First-principles data

## Ag4CuS2 (space group R-3m)
PET-OMat-S (machine-learned potential) results
formation energy: 0.00 eV/atom

## titanium copper antimonide (Ti5CuSb3) (space group P63/mcm, hexagonal), Ge_{Sb}, sublattice concentration 1/12
r2SCAN meta-GGA results
density of states within about 0.4 eV of the Fermi level: 0.696 states/eV per atom

## CoNiAs (space group F-43m), (110) surface, 3.8 Å film
HSE06 hybrid DFT results
remark: doubtful: it includes the strain energy of another functional's geometry
surface energy: 1.41 J/m2

## In3P2Sb (space group Cmc21), (110) surface, 4.2 Å film
r2SCAN meta-GGA results
surface energy: 0.44 J/m2

## La-Pd-Cd compound LaPdCd (space group P31m, trigonal), Au_{Pd} (next to 3 Cd and 6 La), sublattice concentration 1/9
MS-PBEl results
remark: doubtful: it includes the strain energy of another functional's geometry
substitution energy: -0.09 eV

## GeSi11 (space group R3, rhombohedral)
GGA-PBEsol results
computed widest gap near the Fermi level: 0.292 eV
computed gap between filled and empty levels: 0.292 eV

## Fe-Ir compound Fe3Ir8 (space group C2/m, monoclinic), (1 0 0) surface plane, 12.2 Å thick layer
r2SCAN meta-GGA results
density of states within about 0.2 eV of the Fermi level: 0.868 states/eV per atom
spin polarisation near the Fermi level: 0.99 %
largest spin moment on one atom: 3.198 μB

## silver indium zirconium telluride (AgInZrTe3) (space group P-1, triclinic), As_{Te} (3-fold site), sublattice concentration 1/18
r2SCAN-L results
remark: doubtful: it includes the strain energy of another functional's geometry
substitution energy: 0.62 eV

## Sr2FeMoO6 (space group I4/m), (100) surface, 5.5 Å film
HSE06 hybrid DFT results
remark: doubtful: it includes the strain energy of another functional's geometry
surface energy: 0.78 J/m2

## Ru-Rh-Ga compound RuRh2Ga3 (space group P4/mmm, tetragonal), (1 1 0) surface plane, 8.5 Å thick layer
r2SCAN meta-GGA results
surface energy: 1.70 J/m2

## Sc-Mn-Pt compound ScMnPt2 (space group I4/mmm, tetragonal), (1 0 0) surface plane, 4.1 Å thick layer
HSE06 hybrid DFT results
remark: doubtful: it includes the strain energy of another functional's geometry
surface energy: 1.53 J/m2

## calcium stannate (CaSnO3) (space group R-3, rhombohedral), Lu_{Ca}, sublattice concentration 1/8
GGA-PBEsol results
substitution energy: 0.05 eV

## Rh-Ag compound RhAg7 (space group Fm-3m, cubic)
SOGGA results
bulk modulus: 141 GPa

## mercury zinc cadmium sulfide (Hg2ZnCdS4) (space group Cm, monoclinic)
GGA-PBEsol results
lattice constant a: 13.49 Å
lattice constant b: 4.041 Å
lattice constant c: 7.032 Å
density: 6.218 g/cm³
mean distance to the nearest neighbour: 2.428 Å
β of the conventional cell: 99.72 °

## V3Mo3Sb2 (space group R32), (10-10) surface, 6.1 Å film
DFT-LDA results
work function: 4.44 eV

## Mn-Sn compound Mn3Sn (space group P63/mmc, hexagonal)
PBEsol+DMFT results
largest lasting moment of a d shell in the paramagnet: 2.028 μB
largest instantaneous moment of a d shell: 2.694 μB

## indium gallium selenide (In3GaSe4) (space group R3m, rhombohedral)
DD-r2SCANH results
computed widest gap near the Fermi level: 1.397 eV
computed gap between filled and empty levels: 1.397 eV

## erbium cobalt silicide (ErCoSi2) (space group Cmcm, orthorhombic), (0 0 1) surface plane, 3.9 Å thick layer
PBEsol+SOC results
net magnetic moment: 0.58 μB/atom

## Ir-Sn compound IrSn (space group P-3m1, trigonal), As_{Sn}, sublattice concentration 1/18
r2SCAN meta-GGA results
density of states within about 0.4 eV of the Fermi level: 0.377 states/eV per atom

## terbium platinum phosphide (TbPtP) (space group P-6m2, hexagonal), (11-20) surface plane, 4.1 Å thick layer
LDA+U results
net magnetic moment: 2.04 μB/atom

## Sc-Zr-Ga compound Sc2ZrGa2, (101) slab, thickness: approx. 12 Å, indexing: ordered cell, substitution: In for outermost Ga
HSE06 hybrid DFT results
work function: 3.53 eV

## scandium indium zinc selenide (ScInZnSe3) (space group Cmcm, orthorhombic), (1 1 0) surface plane, 11.2 Å thick layer
vdW-DF results
ionization energy: 5.15 eV

## Mg-In-Bi compound Mg14InBi (space group P-6m2, hexagonal), V_{Mg}[0] (next to 2 In and 10 Mg), 48-atom simulation cell, with respect to the elemental phases
r2SCAN meta-GGA results
formation energy: 0.62 eV

## Cs2PdH2 (space group Pnnm), neutral Pd vacancy, 30-atom cell, from the pure elements
mBEEF results
remark: doubtful: it includes the strain energy of another functional's geometry
formation energy: 0.97 eV